DFT results

Compound & Space group & System & Theory & Remark & Result \\
\hline
zinc-blende SiGe & F-43m & Ta on Si's site, an ordered alloy, charge -1, spin 1, about Td symmetry & r²SCAN on HSE06 geometries & - & net unpaired spin on all germanium atoms combined 0.34 electrons; net unpaired spin on all silicon atoms combined 0.33 electrons; net unpaired spin on all tantalum atoms combined 1.33 electrons \\
amorphous oxide of Ga and Zn in the atomic ratio 1:2 & - & Zn atom (bonded to 3 O at 1.87 to 1.96 Å), pristine, quenched model 5 & r²SCAN with semicore states & such values missed their lab check; a learned potential made the glass & ⁶⁷Zn quadrupolar coupling constant C_Q 50.4 MHz \\
[Ta(C2H4O2)(OH)4]⁻ anion in water & - & distorted octahedral, singlet, ligand bound by 2 alcohol O; ligand, in any protonation state: ethylene glycol & ωB97M-V/SMD//B3LYP-D4 with no outer waters & - & lowest Wiberg bond order from Ta to the ligand's alcohol O 0.74; highest Wiberg bond order from Ta to the ligand's alcohol O 0.75; lowest Ta–OH WBI 0.70; maximum tantalum–hydroxide bond order (Wiberg) 0.77 \\
beta-silicon nitride & - & Si vacancy neighboring H at an interstitial site, spin-polarized, total moment 1 μB at charge state 0 and 0 μB at charge state -1 & HISS & such values missed their lab check & free-to-bound emission linewidth at 0 K (electron capture in charge state 0) 0.70 eV \\